{"formula": "C11b Ti2Pd", "case": "(001) surface", "xc": "r²SCAN", "E_surf [J m-2]": 2.0}
{"formula": "Cd2Ta2O7", "sg": "C2/m", "case": "(111) surface", "xc": "r²SCAN", "E_surf [J m-2]": 0.9}